Computed values

transition-state theory on optB88-vdW//r²SCAN+rVV10 run on amorphous Si3N4 with 4.3×10¹⁴ cm⁻² NH2 and 4.3×10¹⁴ cm⁻² NH, reaction N-H* + Hf(MeCp)2Me(OMe) → N-Hf(MeCp)2(OMe)* + CH4 (Hf(MeCp)2Me(OMe) = methoxo(methyl)bis(methylcyclopentadienyl)hafnium), 10 Pa gas pressure, 1.16 nm² cell (remark: r2SCAN+rVV10 missed its lab check on sticking probabilities; its edge-sharing tetrahedra may be unusually reactive; one patch of a glass that a learned potential made; the slab has a lower form; with estimated vibrations) finished: log10 of the net rate per site in s⁻¹, ignoring competing reactions (150 °C) = -2.8, log10 of the net rate per site in s⁻¹, ignoring competing reactions (250 °C) = -3.2, log10 of the net rate per site in s⁻¹, ignoring competing reactions (350 °C) = -3.4, log10 of the net rate per site in s⁻¹, ignoring competing reactions (450 °C) = -3.6
transition-state theory on rev-vdW-DF2//r²SCAN+rVV10 run on W (110), bare, reaction [C2H5S]* + Hf(NMe2)4 → NMe2* + [C2H5S]Hf(NMe2)3 (Hf(NMe2)4 = tetrakis(dimethylamido)hafnium) at a full inhibitor layer of diethyl sulfide (bound by Et2S → C2H5S* + C2H5*; 2.7 per nm²), 10 Pa gas pressure, 1.48 nm² cell (remark: not checked against measurements; from a constrained structure, not a true saddle; the constraint may raise the top; with estimated vibrations) finished: log10 of the net rate per site in s⁻¹, ignoring competing reactions (150 °C) = -25.4, log10 of the net rate per site in s⁻¹, ignoring competing reactions (250 °C) = -21.8, log10 of the net rate per site in s⁻¹, ignoring competing reactions (350 °C) = -19.4